{"compound": "Co3Al4", "space_group": "C2/m", "method": "PBEsol", "cell volume per atom [Å^3/atom]": 13.8}
{"compound": "AgAl3", "system": "(010) film, about 12 Å thick ({110} on the underlying cubic axes), with Cu for the outermost Ag", "method": "PBE", "remark": "doubtful", "electronic DOS in a window of about ±0.2 eV centered on the Fermi energy [states/eV per atom]": 0.489}
{"compound": "ScLaBiAlO6", "space_group": "R3", "method": "r2SCAN", "remark": "doubtful: it includes the strain energy of another functional's geometry", "E_f [eV atom⁻¹]": -3.09}
{"compound": "ordered GaSe0.5S0.5", "system": "sheet", "method": "HSE06", "electron affinity [eV]": 3.40}
{"compound": "AlB2N3", "space_group": "I-4m2", "system": "silicon replacing aluminum, 1 in 5", "method": "MACE-MPA-0 (machine-learned potential)", "energy of substitution [eV]": 0.58}
{"compound": "Li2Fe2PAs", "space_group": "P4mm", "system": "magnesium replacing lithium (next to 4 As, 4 Fe and 1 P), 25% Mg", "method": "PBEsol", "cell parameter a [Å]": 3.758, "cell parameter along the c axis [Å]": 5.877, "average distance from the impurity site to the 9 nearest atoms [Å]": 2.763, "volumetric strain based on volume per atom [%]": 1.141}
{"compound": "BiSbSTe2", "space_group": "R3m", "method": "PET-OMAD-S+D3(BJ) (machine-learned potential)", "E_f [eV atom⁻¹]": -0.25}
{"compound": "ordered Sn0.5Ge0.5S2", "system": "neutral germanium-site vacancy in a sheet, 24-atom cell", "method": "PBE", "ionization potential (IP) [eV]": 6.01}
{"compound": "ZrO2", "system": "(100) film, about 7 Å thick, with S for the outermost O", "method": "HSE06@PBE", "calculated minimum vertical band gap [eV]": 2.605}
{"compound": "Ba4Si3GeO12", "space_group": "P1", "method": "PBEsol", "mixing energy relative to BaGeO3 and BaSiO3 in the P212121 structure [meV atom⁻¹]": 2.206, "mh* (harmonic average over directions) [m0]": 3.504}
{"compound": "T′-La2CuO4", "space_group": "I4/mmm", "system": "(100) surface, 9.9 Å film", "method": "optB88-vdW", "electronic DOS in a window of about ±0.2 eV centered on the Fermi energy [states/eV per atom]": 0.156}
{"compound": "Sn2Si5Ge7", "space_group": "Imm2", "system": "neutral antisite tin on the silicon sublattice (site 1 of 3), 28-atom cell", "method": "PBEsol", "average displacement of first-nearest-neighbor atoms away from the defect site [Å]": 0.174, "maximum host-atom displacement [Å]": 0.198}
{"compound": "In2GaAl2As5", "space_group": "R3m", "system": "(11-20) facet, 8.3 Å film", "method": "PBE+D3(BJ)", "remark": "doubtful: it includes the strain energy of another functional's geometry", "γ_surf [J m⁻²]": 0.77}
{"compound": "ScInAlGaN4", "space_group": "P2/m", "method": "SevenNet-0 (machine-learned potential)", "cell volume per atom [Å^3/atom]": 10.8}
{"compound": "diamond cubic Sn", "system": "(110) facet, 9.4 Å film, hydrogen-capped", "method": "rVV10", "ionization potential (IP) [eV]": 4.70}
{"compound": "W3Ge2Si4", "space_group": "Fmm2", "system": "(010) facet, 13.9 Å film", "method": "PBE", "work function Φ [eV]": 4.33}